First-principles data

wurtzite AlN (P6₃mc), pair made of O incorporated on the N sublattice and interstitial H (O_N–Hᵢ), charge +1, spin 1/2, about Cs symmetry, nucleus: Al with 4 N at 1.88 to 1.90 Å, 3.96 Å from the atom with the most spin, mean of 2 alike by DD-PBE0 on HSE06 geometries (remark: this charge is never the stable one; the isotropic part lacks core polarization) -> a_iso(²⁷Al) 27.4 MHz, ²⁷Al dipolar hyperfine coupling b (A∥ = a_iso + 2b) 3.19 MHz
alpha-Al₂O₃, pair made of C incorporated on the Al sublattice and an Al vacancy (CAl–VAl), charge +2, spin 2, about C1 symmetry, nucleus: Al with 6 O at 1.82 to 2.05 Å, 1.89 Å from the atom with the most spin by PBEsol on HSE06 geometries (remark: the ground state is unsure; the isotropic part lacks core polarization) -> a_iso(²⁷Al) -5.39 MHz, ²⁷Al dipolar hyperfine coupling b (A∥ = a_iso + 2b) 0.19 MHz